A Ga atom (neighbours O at 1.82, 1.83 and 1.85 Å; H at 1.58 Å; nearest metal Ga at 3.07 Å; 1.58 Å from the defect) at an O vacancy holding one H (charge +1; as H on metal; the missing O was bonded to 3 Ga; nearest metals Ga at 1.9 Å, Ga at 2.0 Å, Ga at 2.1 Å, Ga at 3.0 Å and Ga at 3.5 Å) in amorphous Ga-Zn-O with Ga:Zn = 5:1 was studied in LAK ΔSCF on r2SCAN geometries (remark: not checked against measurements; a learned potential made the glass; without the cell's charged background, about 0.2 eV higher per unit of positive charge), where its core-level Ga 2p binding-energy shift (relative to its element's mean in the defect-free film) equals -0.49 eV.

gaseous TeBr2 (name: tellurium dibromide) was studied in G0W0@ωB97X-D3(BJ)//ωB97X-D3(BJ), where its binding energy of occupied level 1 (counted from the highest, with levels of like energy grouped) equals 8.5 eV.